{"formula": "superlattice built from repeated rutile TiO2/HfO2 (100) bilayers", "case": "period of 1 + 3 cation planes, relaxed to zero stress, P2, referred to the parent rutile axes", "xc": "DFT (PBEsol)", "remark": "the same calculation in PBEsol on the r2SCAN+rVV10 structure missed its lab check", "optical permittivity along a": 4.98, "optical permittivity along b": 5.02, "optical permittivity along c": 5.39}
{"formula": "(110)-twin boundary in the C54 form of TiSi2", "case": "in the a<b<c setting", "xc": "DFT (r2SCAN)", "remark": "a lower structure may exist", "radius of the largest interstitial hole, to the nearest nucleus [Å]": 2.33}
{"formula": "amorphous phase of In-Ga-Zn-O with 2:1:1 cation stoichiometry", "case": "O atom (bonded to 4 In; 3.29 Å from the defect) at an O vacancy holding one H (charge -1; as H on metal; the missing O was bonded to 3 In and 1 Ga; nearest metals In at 1.8 Å, In at 2.4 Å, Ga at 2.6 Å, In at 3.5 Å and In at 3.6 Å)", "xc": "DFT (r2SCAN)", "remark": "such values missed their lab check; a learned potential made the glass; it may ionize in a larger cell; metals trap two of the electrons, and in HSE06 such forms are almost never as stable as charge +1; includes a lasting rearrangement of the glass", "quadrupole coupling C_Q of ¹⁷O [MHz]": 1.57, "field-gradient asymmetry η": 0.38}
{"formula": "low-density amorphous InGaZnO4 (4.75 g/cm³)", "case": "In atom (neighbours O at 2.01, 2.05, 2.09 and 2.10 Å; nearest metal In at 3.22 Å; 2.15 Å from the defect) at an O vacancy (charge +2; the missing O was bonded to 2 In and 1 Ga; nearest metals In at 2.1 Å, In at 2.3 Å, Ga at 2.7 Å, Ga at 3.3 Å and Ga at 3.9 Å)", "xc": "HSE06 on r2SCAN geometries", "remark": "such values missed their lab check, which had only other elements; a learned potential made the glass", "quadrupole coupling C_Q of ¹¹⁵In [MHz]": 252, "field-gradient asymmetry η": 0.72}